formula  symmetry  case  theory  remark  result
Au2Si  Fm-3m  As substituting for Si, 1 in 16  PBEsol  -  electronic density of states near the Fermi level (within about 0.4 eV) 0.377 states/eV per atom
YRhAu$_2$(100)  I$\bar{4}$m2  12.5 Å film  HSE06  -  work function 3.77 eV
TiFe$_2$Al$_5$(100)  I4/mmm  3.9 Å film  r²SCAN  -  avg. NN distance r$_{NN}$ 2.514 Å; film thickness t from the outermost nuclear positions 2.152 Å; minimum nearest-neighbour distance 2.414 Å
Cd$_4$S$_3$Te(11$\bar{2}$0)  R3m  10.6 Å film  SG4  -  electron affinity 4.13 eV
Hf$_4$NiSn  P4/mcc  -  r2SCAN-L  doubtful: it includes the strain energy of another functional's geometry  formation enthalpy -0.27 eV/atom
NbIr$_4$Al$_5$(110)  P4/mmm  8.4 Å film  MS-B86bl  doubtful: it includes the strain energy of another functional's geometry  E$_{surf}$ 2.19 J/m2
RuIrCu$_2$Al$_8$  P422  Zn on the Cu site (next to 8 Al and 2 Ru), 1 in 8  r²SCAN  -  electronic density of states near the Fermi level (within about 0.4 eV) 0.406 states/eV per atom
Ca$_3$Y$_3$P$_3$Te$_2$S  Cm  -  HSE06  -  θ$_D$^el 354.6 K
MgLa2Y  P4mm  neutral Y-on-La antisite (next to 8 La and 4 Y), 32-atom cell, from the pure elements  r2SCAN-L  doubtful: it includes the strain energy of another functional's geometry  formation energy 0.04 eV
Zn4Cd3InGa4  I4mm  -  PBEsol  -  electronic density of states near the Fermi level (within about 0.4 eV) 0.351 states/eV per atom; ZnInGa–ZnCdGa mixing energy (P4/nmm endmembers as reference) 1.341 meV/atom
Co$_5$Si(110)  P4/mmm  7.3 Å film  HSE06  doubtful: the cells may be in different spin or electronic states, so their differences needn't come from the stated change  work function 4.09 eV
MoGaO$_3$(110)  C2/c  13.4 Å film  HISS  not the ground state  ionization potential 5.82 eV
Sc$_2$AlNbO$_7$(010)  Cm  8.9 Å film  PBEsol  -  E$_{surf}$ 1.23 J/m2
TaWGeSi$_3$  P4mm  neutral W on the Ta site, 24-atom cell, from the pure elements  PBEsol  -  formation energy 0.33 eV
Sc5Al3  I4/mmm  (100) surface, 6.5 Å film  LDA  -  electronic density of states near the Fermi level (within about 0.2 eV) 1.483 states/eV per atom
MnPt$_2$Se$_6$  -  neutral vacancy on the Pt sublattice in a sheet, 27-atom cell  r²SCAN  doubtful  ionization potential 5.40 eV